According to HSE06+D3, gamma-SnF$_2$ (space group P4$_1$2$_1$2) has a computed least direct gap of 4.91 eV, a computed band gap with spin-orbit coupling of 4.13 eV, a density of 4.83 g/cm³ and an energy above competing phases of -13 meV/atom. As measured, SnF2 (monoclinic, C2/c) has a density of 4.8749 g/cm³ (single crystal, 293 K, buoyancy).